Computed values

Th₂Tc₃Ga [R3̄m]
functional: PBEsol
E<sub>f</sub>: -0.26 eV/atom

BaSnP2S6 [Pc]
functional: r2SCAN+rVV10
E<sub>f</sub>: -0.91 eV/atom

Ga<sub>2</sub>Ni<sub>6</sub>B [No. 225]
functional: r2SCAN
E<sub>f</sub>: -0.31 eV/atom

Tc<sub>2</sub>HfPa [No. 225]
functional: r2SCAN
E<sub>f</sub>: -0.38 eV/atom

CaScNb2N4 [P-3m1]
functional: r2SCAN
E<sub>f</sub>: -1.61 eV/atom

Cs2NiVI6 [Fm-3m]
functional: r2SCAN+U
E<sub>f</sub>: -0.95 eV/atom

SrH<sub>2</sub>F<sub>4</sub> [No. 123]
functional: r2SCAN
E<sub>f</sub>: -2.78 eV/atom

WScC<sub>2</sub> [No. 176]
functional: PBEsol
E<sub>f</sub>: -0.47 eV/atom

Tb2MnN3 [Immm]
functional: r2SCAN
E<sub>f</sub>: -1.49 eV/atom

Zn<sub>12</sub>Y [No. 139]
functional: PBE
E<sub>f</sub>: -0.18 eV/atom

PtGeS [No. 198]
functional: r2SCAN
E<sub>f</sub>: -0.66 eV/atom

wurtzite GeSi
functional: HSE06+D3
E<sub>f</sub>: 0.03 eV/atom

BeICl [No. 71]
functional: rev-vdW-DF2
E<sub>f</sub>: -1.06 eV/atom

Nb<sub>4</sub>SiTe<sub>4</sub> [No. 55]
functional: r2SCAN
E<sub>f</sub>: -0.73 eV/atom

TlSr2NbO6 [R-3]
functional: HSE06
E<sub>f</sub>: -2.40 eV/atom

BaNiSn2Sb [I4mm]
functional: r2SCAN
E<sub>f</sub>: -0.54 eV/atom